Calculated properties

compound; case; functional; remark; smallest-magnitude principal value of the ³¹P hyperfine tensor [MHz]; middle principal phosphorus-31 HFC value by magnitude [MHz]; largest-magnitude eigenvalue of A(³¹P) [MHz]
cubic gallium monophosphide; Ga-site Sb, charge -1, spin 1/2, about C3v symmetry, nucleus: P with 4 Ga at 2.34 to 2.36 Å, 5.51 Å from the atom with the most spin, mean of 3 alike; HSE06; the isotropic part lacks core polarization; 47.7; 48.6; 56.6